Crystal; Symmetry; System; Method; Remark; Result
triclinic In4Al4AsP5Sb2; P1, No. 1; -; GGA-PBEsol; -; E_form -0.27 eV/atom
trigonal InBP2; P3m1, No. 156; -; GGA-PBEsol; -; elastic-constant Debye temperature TD 371.0 K
orthorhombic HfTiAuN(001); Cmcm, No. 63; 4.3 Å slab; r²SCAN; -; "mean distance to the closest neighbouring atom 2.297 Å; slab thickness between the outermost nuclei 2.783 Å; smallest interatomic separation 2.119 Å"
monoclinic Ag5Te2Se; C2/c, No. 15; -; OFR2; -; average DOS within approximately ±0.4 eV of the Fermi level 0.379 states/eV per atom
trigonal Ni2ZnAl2(0001); P-3m1, No. 164; 14.6 Å slab; GGA-PBEsol; -; work function Φ 4.34 eV
Bi2Sb2Ga2Te9; C2/m; sheet, 1 layer; HISS; doubtful: this k-mesh is coarse for a metal; E_vac − E_VBM 5.31 eV
monoclinic ScSbSe3; P2_1/m, No. 11; -; vdW-DF-cx; doubtful: it includes the strain energy of another functional's geometry; E_form -0.98 eV/atom
orthorhombic WSeTe; Pmmn, No. 59; nanosheet, 1-layer-thick film; r2SCAN-L; doubtful: it includes the strain energy of another functional's geometry; E_form -0.30 eV/atom